{"formula": "Mg4NbPd5", "sg": "P4/mmm", "xc": "r2SCAN", "lattice constant a [Å]": 2.982, "lattice parameter c [Å]": 17.69, "density [g cm⁻³]": 7.626, "average nearest-neighbor distance ⟨d_NN⟩ [Å]": 2.743, "min. internuclear distance [Å]": 2.729}
{"formula": "SrMgAl4", "sg": "P6/mmm", "xc": "r2SCAN", "lattice constant a [Å]": 4.611, "lattice parameter c [Å]": 7.314, "density [g cm⁻³]": 2.711, "average nearest-neighbor distance ⟨d_NN⟩ [Å]": 2.857, "min. internuclear distance [Å]": 2.662}
{"formula": "AgFeZr2F11", "sg": "C2/m, monoclinic", "xc": "r2SCAN", "lattice constant a [Å]": 9.302, "length of lattice vector b [Å]": 6.897, "lattice parameter c [Å]": 7.805}
{"formula": "CaPS3", "sg": "C2/m", "xc": "rev-vdW-DF2", "lattice constant a [Å]": 6.512, "length of lattice vector b [Å]": 11.29, "lattice parameter c [Å]": 6.869, "density [g cm⁻³]": 2.311, "average nearest-neighbor distance ⟨d_NN⟩ [Å]": 2.204, "conventional unit cell angle β [deg]": 107.8}
{"formula": "NiAgF2", "sg": "R-3m, rhombohedral", "xc": "r2SCAN", "lattice constant a [Å]": 2.950, "lattice parameter c [Å]": 24.66, "density [g cm⁻³]": 5.483, "average nearest-neighbor distance ⟨d_NN⟩ [Å]": 2.234, "min. internuclear distance [Å]": 1.995}
{"formula": "3R-LiTiS2", "sg": "R-3m", "case": "Br substituting for S, 3.12% Br", "xc": "r2SCAN", "lattice constant a [Å]": 3.477, "lattice parameter c [Å]": 18.41, "average distance from the impurity site to the 6 nearest atoms [Å]": 2.712, "relative change in volume per atom [%]": 0.883}
{"formula": "Sn3Si3N8", "sg": "C2, monoclinic", "case": "gallium incorporated on the silicon sublattice (site 2 of 2), 1 in 6", "xc": "r2SCAN", "lattice constant a [Å]": 9.748, "length of lattice vector b [Å]": 7.115, "lattice parameter c [Å]": 6.776, "average distance from the impurity site to the 4 nearest atoms [Å]": 1.986, "relative change in volume per atom [%]": 1.663}
{"formula": "PbSe3", "sg": "Pnma, orthorhombic", "xc": "r2SCAN", "lattice constant a [Å]": 8.925, "length of lattice vector b [Å]": 7.541, "lattice parameter c [Å]": 7.088}
{"formula": "TaCoSi", "sg": "F-43m", "case": "W substituting for Ta, 1 in 8", "xc": "r2SCAN", "lattice constant a [Å]": 5.582, "average distance from the impurity site to the 4 nearest atoms [Å]": 2.376, "relative change in volume per atom [%]": -0.541}
{"formula": "Sc4AsSbBi2", "sg": "P2/m, monoclinic", "case": "phosphorus incorporated on the bismuth sublattice (site 1 of 2), 1 in 8", "xc": "r2SCAN", "lattice constant a [Å]": 7.109, "length of lattice vector b [Å]": 4.097, "lattice parameter c [Å]": 7.136, "average distance from the impurity site to the 6 nearest atoms [Å]": 2.808, "relative change in volume per atom [%]": -1.840}
{"formula": "WMo2C3", "sg": "P-62m, hexagonal", "case": "germanium incorporated on the carbon sublattice, 1 in 18", "xc": "r2SCAN", "lattice constant a [Å]": 5.093, "lattice parameter c [Å]": 2.856, "average distance from the impurity site to the 6 nearest atoms [Å]": 2.353, "relative change in volume per atom [%]": 3.151}
{"formula": "Hf3IrAl3Si2", "sg": "P31m, trigonal", "case": "antimony incorporated on the silicon sublattice, 1 in 6", "xc": "r2SCAN", "lattice constant a [Å]": 6.672, "lattice parameter c [Å]": 3.954, "average distance from the impurity site to the 9 nearest atoms [Å]": 2.870, "relative change in volume per atom [%]": 2.903}
{"formula": "Zr3Ti2NbN6", "sg": "P3m1, trigonal", "case": "carbon incorporated on the nitrogen sublattice (site 3 of 6), 4.17% C", "xc": "r2SCAN", "lattice constant a [Å]": 3.149, "lattice parameter c [Å]": 15.40, "average distance from the impurity site to the 6 nearest atoms [Å]": 2.193, "relative change in volume per atom [%]": 0.360}
{"formula": "LaCoAs2", "sg": "C2/m, monoclinic", "case": "copper incorporated on the cobalt sublattice, 1 in 8", "xc": "r2SCAN", "remark": "doubtful: the cells may differ in a second way, such as a distortion that only some of them made, so their differences needn't come from the stated change", "lattice constant a [Å]": 5.771, "length of lattice vector b [Å]": 5.772, "lattice parameter c [Å]": 10.31, "relative change in volume per atom [%]": 1.193}
{"formula": "Y2Pd3AgAl4", "sg": "C222", "case": "In substituting for Pd (4-fold site), 1 in 9", "xc": "r2SCAN", "lattice constant a [Å]": 5.979, "length of lattice vector b [Å]": 6.013, "lattice parameter c [Å]": 10.59, "average distance from the impurity site to the 4 nearest atoms [Å]": 2.764, "relative change in volume per atom [%]": 1.753}
{"formula": "Bi3Se4", "sg": "R-3m, rhombohedral", "case": "gallium incorporated on the bismuth sublattice (site 2 of 2), 1 in 12", "xc": "r²SCAN+D3(BJ)", "lattice constant a [Å]": 4.232, "lattice parameter c [Å]": 39.04, "average distance from the impurity site to the 6 nearest atoms [Å]": 3.014, "relative change in volume per atom [%]": -0.885}